Within r2SCAN, the (012) surface of Mn3Fe9Rh (space group P1) is found to have a specific surface energy of 2.36 J/m^2.
The (116) surface plane of CsI2 (space group I4/mmm) was studied in r2SCAN+rVV10, where its specific surface energy equals 0.17 J/m^2.